With r²SCAN on r²SCAN+rVV10 geometries, we obtain for an O atom (in C5H11O2; bonded to H and C) of reacted tBuCOOH (turned into C5H11O2 (with H from the slab, on Si)) on Si0.5Ge0.5(100)-2×1 with 1 ML of H (one on every dimer atom) (adsorbate coverage of 0.82 per nm²) (remark: one random arrangement of the alloy; other products may be lower) a Bader charge of O (ground state) of -1.21 e, a Bader charge of O (with the core hole, counting its charge) of -0.79 e and an adsorbate's gain of Bader electrons with the core hole (which overstates the charge transfer) of 0.15.